DFT results

Q: What does DFT-r2SCAN give for a neutral Se vacancy in Mo9Se11 (space group P63/m) (Se-rich)?
A: The formation enthalpy is 2.50 eV.

Q: What does DFT-r2SCAN give for a neutral Se vacancy in PdThSe2 (space group P21/c) (Se-rich)?
A: The formation enthalpy is 1.93 eV.

Task: estimate the r2SCAN+rVV10 result for a neutral missing selenium atom (v<sub>Se</sub>) in SnThSe<sub>3</sub> (space group Cmcm) (Se-rich).
Answer: formation enthalpy 2.49 eV

Task: estimate the r2SCAN+rVV10 result for a neutral missing magnesium atom (v<sub>Mg</sub>) in MnMg<sub>2</sub>N<sub>2</sub> (space group Immm) (Mg-rich).
Answer: formation enthalpy 1.54 eV

Task: estimate the r2SCAN+rVV10 result for a neutral missing selenium atom (v<sub>Se</sub>) in HgK<sub>2</sub>Se (space group Fm-3m) (Se-rich).
Answer: formation enthalpy 3.86 eV

Q: What does DFT-HSE06 give for a neutral O vacancy in Cs2HfW2TeO12 (space group C2/m) (O-rich)?
A: The formation enthalpy is 2.13 eV.

Task: estimate the DFT-r2SCAN result for a neutral missing nitrogen atom (v<sub>N</sub>) in Zr<sub>15</sub>CrO<sub>6</sub>N<sub>18</sub> (space group R3) (N-rich).
Answer: formation enthalpy -0.52 eV

Q: What does DFT-r2SCAN give for a neutral missing oxygen atom (v<sub>O</sub>) in warwickite-type InMgBO<sub>4</sub> (O-rich)?
A: The formation enthalpy is 4.90 eV.